DFT results

SrGa2Al6 in #123, neutral missing Al atom (V_Al) (site 3 of 3), 36-atom cell | LDA (remark: doubtful) | electronic density of states near the Fermi level (within about 0.4 eV) 0.408 states/eV per atom
BaMgAg in #62 | GGA-PBEsol | mean atomic volume 29.2 A^3/atom
RbScO2, (110)-oriented film, about 10 Å thick (on the ordered crystal's own axes), with Cs for the outermost Rb | HSE | CBM depth below vacuum 1.11 eV
In3Ga2N5 in I-4m2, Ge substituting for Ga, 1 in 10 | WC (remark: doubtful: it includes the strain energy of another functional's geometry) | substitution energy 0.97 eV
Zr2Sn in P4/nmm, (100) surface, 10.2 Å film | GGA-PBEsol | surface formation energy 1.90 J/m²
RbKSb2S4 in #5, Sn-for-Sb substitution (Sn_Sb) (site 2 of 2), 1 in 8 | r²SCAN+rVV10 | total spin magnetic moment of the cell 1 Bohr magnetons | largest on-site spin moment 0.175 Bohr magnetons
SrGaNbO5 in #15 | mBJ | directionally averaged hole effective mass (harmonic mean) 3.652 m0
Ti2TaSb in #131, Nb-for-Ta substitution (Nb_Ta), 1 in 8 | r²SCAN+SOC | electronic density of states near the Fermi level (within about 0.4 eV) 1.207 states/eV per atom
IrWO5 in #38, F-for-O substitution (F_O) (next to 2 Ir and 1 W), 1 in 20 | r²SCAN-L | electronic density of states near the Fermi level (within about 0.4 eV) 0.323 states/eV per atom
Y9Al3N2 in P-3m1 | r²SCAN | cell length a 6.768 Å | lattice parameter c 8.307 Å
HfGe2BiO8, (100)-oriented film, about 10 Å thick | GGA-PBEsol | work function φ 6.81 eV
Sn3GeSi8 in #156, neutral missing Si atom (V_Si) (site 3 of 8), 48-atom cell, from the pure elements | PET-OMat-S (machine-learned potential) | energy of formation 1.18 eV
InVO4-V, Na-for-In substitution (Na_In), 1 in 4 | TM (remark: doubtful: it includes the strain energy of another functional's geometry) | substitution energy 3.72 eV
Y3ScIr4 (110) surface in #123, 6.9 Å film | GGA-PBEsol | surface formation energy 1.69 J/m²
CsRbV2N4 in #216 | r²SCAN | formation energy per atom -0.99 eV per atom
V4AlSe8 (001) surface in #216, 10.1 Å film | HSE | largest on-site spin moment 1.983 Bohr magnetons
Y4PtSe2S in #10, neutral missing S atom (V_S), 32-atom cell, from the pure elements | HSE (remark: doubtful: it includes the strain energy of another functional's geometry) | energy of formation 4.75 eV
Rh5Si3 in Pbam, (010) surface, 10.1 Å film | GGA-PBEsol | surface formation energy 2.25 J/m²
MgZr2N3 in Pnma, (001) surface, 4.8 Å film | PET-MAD-S 1.6 (machine-learned potential) | surface formation energy 2.92 J/m²
ordered Hg0.6Zn0.4Te in #44 | r²SCAN (remark: doubtful: the gap is so narrow that the bands may be inverted) | directionally averaged hole effective mass (harmonic mean) 0.064 m0
LaAgZn2 in #225 | r²SCAN+SOC | formation energy per atom -0.26 eV per atom
CrRu3 (11-20) surface in #187, 8.0 Å film | r²SCAN+rVV10 | electronic density of states near the Fermi level (within about 0.2 eV) 1.045 states/eV per atom
V2ZnN (10-10) surface in #194, 7.4 Å film | r²SCAN+rVV10 | electronic density of states near the Fermi level (within about 0.2 eV) 0.751 states/eV per atom
Fe5Ir (010) surface in #65, 4.3 Å film | r²SCAN | net magnetic moment μ 2.77 μB per atom